Calculated properties

r²SCAN run on magnetite (Fe3O4) (Fd-3m, #227) finished: electronic DOS in a window of about ±0.4 eV centered on the Fermi energy = 0.469 states/eV per atom, largest local spin magnetic moment μ_spin = 3.837 Bohr magnetons [experimental value: ordered moment 3.82 μB (for Fe, A site, polarized neutron diffraction)]